Simulation summary

We ran r2SCAN+SOC on LaIn3 (Pm-3m, no. 221) (remark: doubtful) and found that its average Fermi velocity is 6.043 10⁵ m/s.